## Mo atom migration along the coincidence-matched Rh(111)/TiN(111) heterointerface with N-terminated TiN, near-coincidence 16:13 cell, rotated through 13.9°, TiN layer under -0.4% and -0.4% in-plane strain
DFT (PBEsol) results
remark: the same calculation in r2SCAN missed its lab check; an idealized interface
activation energy for diffusion along [$\bar{1}$01] (including any defect formation energy): 3.33 eV
activation energy for diffusion along [1$\bar{2}$1] (including any defect formation energy): 3.33 eV
minimum activation energy over directions, referenced to bulk diffusion: -0.90 eV
difference between grain-boundary and bulk activation energies plus segregation energy (lowest-barrier direction): -1.61 eV

## Al migration along the Σ5 (310)[001] symmetric tilt grain boundary in fcc Rh
RPBE results
remark: the same calculation in r2SCAN missed its lab check; may depend on the cell's width
activation energy for diffusion along [001] (including any defect formation energy): 1.97 eV
minimum activation energy over directions, referenced to bulk diffusion: -1.24 eV
difference between grain-boundary and bulk activation energies plus segregation energy (lowest-barrier direction): -1.39 eV

## W diffusion along a Σ9 symmetric tilt grain boundary in bcc Mo with (221) boundary plane and [1$\bar{1}$0] tilt axis
RPBE results
remark: the same calculation in r2SCAN missed its lab check
activation energy for diffusion along [1$\bar{1}$0] (including any defect formation energy): 1.57 eV
activation energy for diffusion along [11$\bar{4}$] (including any defect formation energy): 2.64 eV
minimum activation energy over directions, referenced to bulk diffusion: -2.64 eV
difference between grain-boundary and bulk activation energies plus segregation energy (lowest-barrier direction): -2.64 eV

## F migration along the Σ9 (114)[1$\bar{1}$0] symmetrical tilt grain boundary in fcc Ir
DFT (PBEsol) results
remark: the same calculation in r2SCAN missed its lab check
activation energy for diffusion along [1$\bar{1}$0] (including any defect formation energy): 0.84 eV
activation energy for diffusion along [22$\bar{1}$] (including any defect formation energy): 3.53 eV
minimum activation energy over directions, referenced to bulk diffusion: -2.43 eV
difference between grain-boundary and bulk activation energies plus segregation energy (lowest-barrier direction): -4.00 eV